{"compound": "tetragonal Th₂N₂Po", "space_group": "I4/mmm", "system": "elements: metals", "method": "r²SCAN", "minimum site-exchange energy of two unlike atoms [eV]": 11.97}
{"compound": "triclinic Gd₃AuO₆", "space_group": "P-1", "method": "r²SCAN", "net spin moment [μ_B/atom]": 0.00}
{"compound": "cubic Si₃As₄Te₁₂", "space_group": "I-43d", "method": "r²SCAN+rVV10", "formation enthalpy [eV/atom]": 0.07}
{"compound": "trigonal Zr₂N₂Se", "space_group": "P-3m1", "method": "HSE", "calculated band gap [eV]": 1.13}
{"compound": "monoclinic Sc₂S₃ (discandium trisulfide)", "space_group": "C2/m", "method": "r²SCAN", "shear modulus of elasticity [GPa]": 28, "elastic modulus (E) [GPa]": 69}
{"compound": "4H-carborundum", "method": "r²SCAN", "B_0 [GPa]": 230, "measured": "bulk modulus = 220 GPa (4H, 300 K)"}
{"compound": "monoclinic P₂O₅ (phosphoric anhydride)", "space_group": "C2/c", "method": "G0W0@r²SCAN", "min. E_g^dir (G0W0, r2SCAN start) [eV]": 8.43, "difference between the direct and fundamental band gaps (G0W0 from r2SCAN) [eV]": 0.07}
{"compound": "cubic Y₃MgN", "space_group": "Pm-3m", "method": "r²SCAN", "γ (most stable face and termination) [J/m²]": 0.86, "WF of the most easily formed facet in its most stable termination [eV]": 2.87}
{"compound": "rhombohedral In₉S₈", "space_group": "R3m", "method": "r²SCAN+rVV10", "formation enthalpy [eV/atom]": -0.57}
{"compound": "monoclinic ordered Ba₀.₅Sr₁.₅InO₃Cl", "space_group": "P2₁", "method": "HSE", "calculated band gap [eV]": 3.70}
{"compound": "rhombohedral Ti₅Ta₂Ir₂C₆", "space_group": "R-3m", "method": "r²SCAN", "B_0 [GPa]": 272}
{"compound": "orthorhombic Ba₄ZnO₅", "space_group": "Imm2", "method": "r²SCAN", "crystallographic density D_x [g/cc]": 6.03, "cohesive energy [eV/atom]": 4.88}